DFT results

- reaction Ti(CH3C(CH2)CH3)(N(CH3)2)2Cl* → Ti(N(CH3)2)2Cl* + CH3C(CH2)CH3* on Al-terminated γ-TiAl(110): r2SCAN+rVV10//rev-vdW-DF2 (remark: this method puts whole depositions too far uphill; the slab's lower magnetic state isn't used) reaction energy (each species adsorbed separately) -0.54 eV